Calculated properties

At the DFT-PBE level, ilmenite-type ZnTiO3 (space group R-3) shows a computed electronic band gap of 3.04 eV. Experiment gives it a band gap of 3.06 eV.
According to DFT-PBE, B6Fe3Nd4 (space group #166) has a unit-cell edge length a of 5.398 Å and a lattice parameter c of 22.66 Å.
According to DFT-r2SCAN, TiWRuAl2 (space group I4mm) has a formation enthalpy of -0.38 eV atom⁻¹.
At the optB88-vdW level, Ba3C (space group #193) (remark: doubtful: it includes the strain energy of another functional's geometry) shows a formation enthalpy of 0.24 eV atom⁻¹.